First-principles data

Task: estimate the DFT-PBEsol result for Rb5NaO2Te (P4/mmm, No. 123) (remark: doubtful).
Answer: mean electronic dielectric constant ε∞ 3.823 and directionally averaged long-wavelength refractive index 1.955

Task: estimate the DFT-r2SCAN result for Na2LaBiS4 (P2/m, No. 10).
Answer: mean electronic dielectric constant ε∞ 5.969 and directionally averaged long-wavelength refractive index 2.443

Task: estimate the DFT-PBEsol result for AsTeF (P63mc).
Answer: mean electronic dielectric constant ε∞ 10.89 and directionally averaged long-wavelength refractive index 3.300

Task: estimate the DFT-PBEsol result for MgGa2Te4 (I-4, No. 82).
Answer: mean electronic dielectric constant ε∞ 9.280 and directionally averaged long-wavelength refractive index 3.046

Task: estimate the DFT-PBEsol result for K2Ag2ZrS4 (C222, No. 21).
Answer: mean electronic dielectric constant ε∞ 4.936 and directionally averaged long-wavelength refractive index 2.222

Q: What does DFT (LDA) give for SrZrO3 (R-3c)?
A: The mean electronic dielectric constant ε∞ is 4.662, the directionally averaged long-wavelength refractive index is 2.159 and the signed birefringence (nε − nω) is -0.030.

Q: What does r2SCAN+D3(BJ)-ATM give for CsBa2TaO5 (Immm, No. 71)?
A: The mean electronic dielectric constant ε∞ is 3.989 and the directionally averaged long-wavelength refractive index is 1.997.

Task: estimate the DFT (LDA) result for SrMgO2 (I41/amd, No. 141).
Answer: mean electronic dielectric constant ε∞ 3.768, directionally averaged long-wavelength refractive index 1.941 and signed birefringence (nε − nω) -0.059

Task: estimate the DFT-PBEsol result for ordered Cd0.8Mg0.2Se0.2Te0.8 (I-4m2, No. 119) (remark: doubtful).
Answer: mean electronic dielectric constant ε∞ 7.952 and directionally averaged long-wavelength refractive index 2.820

Task: estimate the DFT-PBEsol result for Cs2CdCl3I (I4mm, No. 107) (in the Cs2PbCl3I lattice).
Answer: mean electronic dielectric constant ε∞ 2.913, directionally averaged long-wavelength refractive index 1.707 and signed birefringence (nε − nω) -0.039

Q: What does HLE16 give for LiGaSeS (I212121, No. 24)?
A: The mean electronic dielectric constant ε∞ is 4.270 and the directionally averaged long-wavelength refractive index is 2.066.

Q: What does DFT-r2SCAN give for ordered Mg0.25Zn0.5Cd0.25Te (Pm, No. 6)?
A: The mean electronic dielectric constant ε∞ is 7.003 and the directionally averaged long-wavelength refractive index is 2.646.

Q: What does r2SCAN+D3(BJ)-ATM give for K2LaTlI6 (R3, No. 146) (in the K2YTlI6 lattice)?
A: The mean electronic dielectric constant ε∞ is 3.536, the directionally averaged long-wavelength refractive index is 1.881 and the signed birefringence (nε − nω) is 0.002.

Task: estimate the DFT-PBEsol result for ordered KYSe0.5S1.5 (Cm, No. 8) (remark: doubtful: it relaxed to a cell whose proportions differ from the given one's by over 8%).
Answer: mean electronic dielectric constant ε∞ 5.101 and directionally averaged long-wavelength refractive index 2.258

Q: What does DFT-r2SCAN give for MgScNS (P4/mmm) (remark: doubtful)?
A: The mean electronic dielectric constant ε∞ is 7.852 and the directionally averaged long-wavelength refractive index is 2.802.

Task: estimate the DFT-PBEsol result for Sr3In4O9 (R32, No. 155).
Answer: mean electronic dielectric constant ε∞ 4.501, directionally averaged long-wavelength refractive index 2.122 and signed birefringence (nε − nω) 0.043

Task: estimate the DFT (LDA) result for SrPtWO6 (P312, No. 149).
Answer: mean electronic dielectric constant ε∞ 5.277, directionally averaged long-wavelength refractive index 2.297 and signed birefringence (nε − nω) -0.623

Task: estimate the r2SCAN+D3(BJ)-ATM result for Fr2AgBiBr6 (Fm-3m, No. 225).
Answer: mean electronic dielectric constant ε∞ 4.607, directionally averaged long-wavelength refractive index 2.147 and signed birefringence (nε − nω) 0.000

Q: What does DFT (LDA) give for Cs2K2OI2 (I4/mmm, No. 139)?
A: The mean electronic dielectric constant ε∞ is 3.162 and the directionally averaged long-wavelength refractive index is 1.778.

Task: estimate the AK13 result for NaHSe (Amm2, No. 38).
Answer: mean electronic dielectric constant ε∞ 2.713 and directionally averaged long-wavelength refractive index 1.647

Task: estimate the DFT (LDA) result for MgAl2Se2S2 (P2).
Answer: mean electronic dielectric constant ε∞ 5.311 and directionally averaged long-wavelength refractive index 2.305

Task: estimate the DFT-PBEsol result for TeS (P1, No. 1) (-3% biaxial strain in (001), no Poisson relaxation) (remark: doubtful).
Answer: mean electronic dielectric constant ε∞ 28.70 and directionally averaged long-wavelength refractive index 5.357

Task: estimate the DFT (LDA) result for HgMg3Te2Se2 (Amm2) (remark: doubtful).
Answer: mean electronic dielectric constant ε∞ 7.047 and directionally averaged long-wavelength refractive index 2.655

Q: What does DFT-PBEsol give for BeCdSSe (Pmc21, No. 26)?
A: The mean electronic dielectric constant ε∞ is 6.417 and the directionally averaged long-wavelength refractive index is 2.533.